Within harmonic transition-state theory on rev-vdW-DF2, the reaction H2* + Cl* → HCl* + H* on Ir(111) precovered with 5.8 I per nm² (surface cell area 1.03 nm²) (remark: this method missed its lab check on clean surfaces' barriers) is found to have a log10 kb (s⁻¹ per site, unit coverages) at 300 °C of 6.1.
Within harmonic transition-state theory on RPBE//rev-vdW-DF2, the reaction SiH3OC(CH3)(CHC(CH3)(O))* → SiH2OC(CH3)(CHC(CH3)(O))* + H* on Ru(10-15) (remark: it probably has a faster way to split; no saddle, as the path falls straight to the products; a reactant or product has no intact minimum) is found to have a log10 kb (s⁻¹ per site, unit coverages) at 300 °C of -5.7.
Within harmonic transition-state theory on optB88-vdW//rev-vdW-DF2, the reaction SiCl3N(C(CH3)(NCH3))(CH3)* → SiCl2N(C(CH3)(NCH3))(CH3)* + Cl* on Si-terminated CoSi2(111) (remark: the same calculation in rev-vdW-DF2 missed its lab check on barriers; the saddle is mainly another motion than the bond's breaking) is found to have a log10 kb (s⁻¹ per site, unit coverages) at 300 °C of -7.0 and a log₁₀ of the surface reaction probability per collision from the gas phase at 300 °C of -8.0.
Within harmonic transition-state theory on r2SCAN+rVV10//rev-vdW-DF2, the elementary step RhH(CO)4* + * → RhH(CO)3* + CO* on Rh(111) (remark: the same calculation in rev-vdW-DF2 missed its lab check on barriers; the barrier may be far too high, as the path may not begin at the reactant's lowest pose; it probably has a faster way to split; the slab's lower magnetic state isn't used) is found to have a log10 kb (s⁻¹ per site, unit coverages) at 300 °C of 0.6 and a log₁₀ of the surface reaction probability per collision from the gas phase at 300 °C of 0.0.
Within harmonic transition-state theory on RPBE//rev-vdW-DF2, the reaction Ir(acac)3* → Ir(acac)2* + acac* on Al/Ir-terminated IrAl(110) (acac: acetylacetonate) (remark: DFT didn't follow the whole path) is found to have a log10 kb (s⁻¹ per site, unit coverages) at 300 °C of -1.7 and a log₁₀ of the surface reaction probability per collision from the gas phase at 300 °C of -29.6.
the reaction C2* → 2 C* on Mo(110) precovered with 10.7 O per nm² (1.12 nm² cell) was studied in harmonic transition-state theory on optB88-vdW//rev-vdW-DF2 (remark: the same calculation in rev-vdW-DF2 missed its lab check on clean surfaces' barriers; the layer has a lower arrangement that the search missed; the layer rearranges into a higher form than its reference, and a lower one may exist), where its log10 kb (s⁻¹ per site, unit coverages) at 300 °C equals -6.0.
the decomposition of surface-bound Mo(OH)Cl4 to surface-bound MoCl4 and OH on silicon-terminated tetragonal MoSi2(112) was studied in harmonic transition-state theory on optB88-vdW//rev-vdW-DF2 (remark: the same calculation in rev-vdW-DF2 missed its lab check on barriers; no saddle was found on the path; further bonds break past the saddle), where its log10 kb (s⁻¹ per site, unit coverages) at 300 °C equals 9.1.
Within harmonic transition-state theory on r2SCAN+rVV10//rev-vdW-DF2, AlHCl2* → AlCl2* + H* on Al/Co-terminated CoAl(110) (remark: the same calculation in rev-vdW-DF2 missed its lab check on barriers; the slab's lower magnetic state isn't used) is found to have a log10 kb (s⁻¹ per site, unit coverages) at 300 °C of 10.9 and a log₁₀ of the surface reaction probability per collision from the gas phase at 300 °C of 0.0.
Ti(NH)Cl3* → Ti(HCl)NCl2* on N/Ti-terminated TiN(100) was studied in harmonic transition-state theory on RPBE//rev-vdW-DF2 (remark: a bond is so stretched that an adsorbate may be little more than its pieces), where its decadic logarithm of the backward rate coefficient in s⁻¹ at 300 °C equals 13.1.
the surface reaction CH3OH* + O* ⟶ CH3O* + OH* on the W(110) slab was studied in harmonic transition-state theory on rev-vdW-DF2 (remark: this method missed its lab check on barriers), where its log10 kb (s⁻¹ per site, unit coverages) at 300 °C equals 9.4.
Within harmonic transition-state theory on r2SCAN+rVV10//rev-vdW-DF2, Mo(H2O)(NH)* → Mo(NH)* + H2O* on the Mo/N-terminated β-Mo2N(001) surface (remark: the same calculation in rev-vdW-DF2 missed its lab check on barriers; the program warned about an electronic state) is found to have a log10 kb (s⁻¹ per site, unit coverages) at 300 °C of 10.4.
the reaction SiI3N(C(CH3)(NCH3))(CH3)* → Me-amd* + SiI3* on Ni/Si-terminated NiSi(111) (Me-amd: N,N'-dimethylacetamidinate) was studied in harmonic transition-state theory on RPBE//rev-vdW-DF2 (remark: a lower path, on which other bonds change too, may exist; only an estimate, as no saddle converged), where its log10 kb (s⁻¹ per site, unit coverages) at 300 °C equals -14.0 and its log₁₀ of the surface reaction probability per collision from the gas phase at 300 °C equals -24.1.
Within harmonic transition-state theory on optB88-vdW//rev-vdW-DF2, the reaction NbH3Cp2* + H* → NbH3(Cp)* + CpH* on Si-terminated NbSi2(10-12) (remark: the same calculation in rev-vdW-DF2 missed its lab check on barriers; the surface itself rearranges; the saddle is only one stage's, and another may be higher; the barrier may be far too high, as the path may not begin at the reactant's lowest pose; DFT didn't follow the whole path) is found to have a log10 kb (s⁻¹ per site, unit coverages) at 300 °C of -10.1.
the reaction Si3H8* + Cl* → SiH3SiH2SiH2* + HCl* on Si-terminated IrSi(011) (axes b < a < c) was studied in harmonic transition-state theory on r2SCAN+rVV10//rev-vdW-DF2 (remark: the same calculation in rev-vdW-DF2 missed its lab check on barriers; an adsorbate has partly split; only an estimate, as no saddle converged; further bonds break past the saddle), where its log10 kb (s⁻¹ per site, unit coverages) at 300 °C equals 4.3.
Within harmonic transition-state theory on RPBE//rev-vdW-DF2, *SiCl(CH3)3 → *Si(CH3)3 + *Cl over Co(0001) is found to have a log10 kb (s⁻¹ per site, unit coverages) at 300 °C of 1.5 and a log₁₀ of the surface reaction probability per collision from the gas phase at 300 °C of -15.7.
Within harmonic transition-state theory on rev-vdW-DF2, COH(ads) → OH(ads) + C(ads) on Al-terminated Al3Ta(110) (remark: this method missed its lab check on barriers; a lower minimum than the products' lies just after the saddle) is found to have a log10 kb (s⁻¹ per site, unit coverages) at 300 °C of -1.6.